DFT results

Task: estimate the r²SCAN+rVV10 result for monoclinic Tl$_2$ZrTe$_3$ (C2/m).
Answer: bulk modulus 34 GPa

Task: estimate the r²SCAN+rVV10 result for trigonal CaLa$_2$Te$_3$ (P$\bar{3}$m1).
Answer: bulk modulus 52 GPa

Q: What does GGA-PBEsol give for orthorhombic TiV$_2$C$_2$ (Immm)?
A: The bulk modulus is 217 GPa.

Task: estimate the r²SCAN result for rhombohedral ThTaC$_2$ (R$\bar{3}$m).
Answer: bulk modulus 218 GPa

Task: estimate the r²SCAN result for tetragonal Pt$_2$CuZn (P4/mmm).
Answer: bulk modulus 205 GPa

Q: What does LDA give for hexagonal ZnTi$_4$N$_3$ (P6$_3$/mmc)?
A: The bulk modulus is 216 GPa.

Q: What does r²SCAN give for Cu6ZnO8 (Fm-3m)?
A: The bulk modulus is 152 GPa.

Q: What does r²SCAN+rVV10 give for Na3SmCl6 (R3)?
A: The bulk modulus is 25 GPa.

Q: What does r²SCAN give for cubic Ba$_6$CeO$_8$ (Fm$\bar{3}$m)?
A: The bulk modulus is 74 GPa.

Task: estimate the r²SCAN+rVV10 result for monoclinic PbTeSe$_3$ (P2$_1$/c).
Answer: bulk modulus 21 GPa

Q: What does GGA-PBEsol give for CeCoGa (C2/m)?
A: The bulk modulus is 98 GPa.

Task: estimate the r²SCAN result for Mg2ZnTe3 (Cc).
Answer: bulk modulus 41 GPa

Task: estimate the r²SCAN result for cubic PaCo$_3$ (Pm$\bar{3}$m).
Answer: bulk modulus 181 GPa

Task: estimate the r²SCAN result for rhombohedral Zr$_6$CO (R32).
Answer: bulk modulus 130 GPa

Q: What does r²SCAN give for tetragonal Co$_3$Ni$_4$ (I4/mmm)?
A: The bulk modulus is 222 GPa.

Task: estimate the r²SCAN+rVV10 result for orthorhombic Hg$_8$Cd$_{23}$OsTe$_{32}$ (P222).
Answer: bulk modulus 43 GPa